First-principles data

PET-OMAD-S (machine-learned potential) gives Ge substituting for Al in CuAlSTe (space group I212121) (1 in 8) a substitution energy E_sub of 1.79 eV. optPBE-vdW predicts that selenium at the oxygen position (site 3 of 5) in BTO (BaTiO₃) (space group C222₁) (1/18 substitution) (remark: doubtful: it includes the strain energy of another functional's geometry) has a substitution energy E_sub of 4.65 eV. HSE06 hybrid DFT gives vanadium at the tin position (next to 2 S and 4 Te) in TiSn₃S₄Te₄ (space group C2) (1/6 substitution) a substitution energy E_sub of -1.24 eV. HSE06 hybrid DFT predicts that chlorine at the sulfur position (site 6 of 6) in MgPb₃Sn₂S₆ (space group P3m1) (1/18 substitution) (remark: doubtful: it includes the strain energy of another functional's geometry) has a substitution energy E_sub of -0.15 eV. DFT-LDA gives scandium at the hafnium position in hafnium pentatelluride (HfTe₅) (space group Cmcm) (1/6 substitution) (remark: doubtful: it includes the strain energy of another functional's geometry) a substitution energy E_sub of -0.31 eV. r²SCAN+D3(BJ) predicts that fluorine at the carbon position (next to 3 Al and 3 Zr) in Al₄Zr₂C₅ (space group R-3m) (1/20 substitution) has a substitution energy E_sub of -2.82 eV. HSE06 hybrid DFT gives silicon at the boron position (next to 2 N) in B₅N₂P₂As (space group I-4m2) (1/25 substitution) (remark: doubtful: it includes the strain energy of another functional's geometry) a substitution energy E_sub of 1.65 eV. HSE06 hybrid DFT predicts that nitrogen at the oxygen position (next to 1 Nb) in ZrNbO₄F (space group P222₁) (1/16 substitution) (remark: doubtful: it includes the strain energy of another functional's geometry) has a substitution energy E_sub of 5.37 eV. MACE-MPA-0 (machine-learned potential) gives palladium at the ruthenium position in Ru₃Sn₇ (space group Im-3m) (1/12 substitution) a substitution energy E_sub of -0.42 eV. MACE-MPA-0 (machine-learned potential) gives germanium at the arsenic position in Ba₂Ca₂As₂O (space group I4/mmm) (1/10 substitution) a substitution energy E_sub of 1.97 eV. r²SCAN+rVV10 predicts that ruthenium at the silicon position in davemaoite (calcium metasilicate) (space group Pm-3m) (1/7 substitution) has a substitution energy E_sub of 6.70 eV. optB88-vdW predicts that Pb substituting for W in Ba2WO5 (space group Pnma) (1 in 4) (remark: doubtful: it includes the strain energy of another functional's geometry) has a substitution energy E_sub of 9.54 eV. r2SCAN meta-GGA predicts that palladium at the silver position in Ni₄AgIn (space group F-43m) (1/4 substitution) (remark: not the ground state; doubtful) has a substitution energy E_sub of -0.67 eV. DFT (PBEsol) predicts that thallium at the zinc position in ZnN₆ (space group C2) (1/4 substitution) has a substitution energy E_sub of 2.25 eV. r²SCAN-L gives tungsten at the tin position in atokite (Pd₃Sn) (1/8 substitution) a substitution energy E_sub of 2.34 eV. DFT (PBEsol) predicts that chromium at the molybdenum position in molybdenum diphosphide (MoP₂) (space group Cmc2₁) (1/12 substitution) has a substitution energy E_sub of 0.55 eV. DFT (PBEsol) predicts that gold at the silver position in chalcopyrite silver thiogallate (1/8 substitution) has a substitution energy E_sub of 0.60 eV. DFT-LDA gives germanium at the gallium position in niobium gallium carbide MAX phase (space group P6₃/mmc) (1/8 substitution) (remark: doubtful: it includes the strain energy of another functional's geometry) a substitution energy E_sub of -0.05 eV. DFT (PBEsol) predicts that niobium at the tantalum position (6-fold site) in Zr₂Ta₄C₅Si (space group Pm) (1/8 substitution) has a substitution energy E_sub of 0.10 eV. r2SCAN meta-GGA gives Sn substituting for In (site 1 of 5) in In5AlAs2Sb4 (space group Pm) (1 in 10) (remark: doubtful) a substitution energy E_sub of 0.95 eV. DFT (PBEsol) gives gold at the copper position (site 1 of 3) in Ca₃Cu₄ (space group R-3) (1/16 substitution) a substitution energy E_sub of -1.40 eV. DFT-LDA gives sulfur at the fluorine position in LiF₂H (space group R-3m) (1/16 substitution) (remark: doubtful: it includes the strain energy of another functional's geometry) a substitution energy E_sub of 6.75 eV. DFT (PBEsol) gives manganese at the molybdenum position (site 6 of 7) in Nb₃Mo₁₃ (space group Amm2) (1/26 substitution) a substitution energy E_sub of 0.55 eV. r2SCAN meta-GGA gives tungsten at the titanium position in Ti₄TaN₄ (space group I4/m) (1/16 substitution) a substitution energy E_sub of 2.89 eV. r²SCAN+SOC gives molybdenum at the titanium position in Ti₆Al₂O (space group Fm-3m) (1/24 substitution) (remark: doubtful: it includes the strain energy of another functional's geometry) a substitution energy E_sub of 0.65 eV. HSE06 hybrid DFT gives bromine at the tellurium position in ordered Mg₀.₇₅Hg₀.₂₅Te (space group P-43m) (1/16 substitution) a substitution energy E_sub of 0.30 eV. r2SCAN meta-GGA gives Ag substituting for Ca in K2NiF4-type Ca2SiO4 (space group I4/mmm) (1 in 10) a substitution energy E_sub of 7.69 eV. r²SCAN+D3(BJ)-ATM gives Na substituting for Sr in SrYIr4 (space group F-43m) (1 in 4) a substitution energy E_sub of 0.70 eV. DFT (PBEsol) predicts that Se substituting for P in BaPdCu5P2 (space group P4/mmm) (1 in 8) has a substitution energy E_sub of -0.20 eV. r²SCAN+rVV10 gives rhodium at the indium position in delafossite copper indium oxide (space group R-3m) (1/7 substitution) a substitution energy E_sub of 2.18 eV. MACE-MPA-0 (machine-learned potential) predicts that gallium at the germanium position in stannite-type CZGSe (1/4 substitution) has a substitution energy E_sub of -0.86 eV. DFT (PBEsol) gives carbon at the nitrogen position (5-fold site) in Nb₄N₅ (space group I4/m) (1/20 substitution) a substitution energy E_sub of 1.84 eV.